{"formula": "Cl2CuFV", "sg": "No. 10", "xc": "GGA-PBEsol", "⟨d_NN⟩ (Cl site, 4-fold coordination) [Å]": 2.417}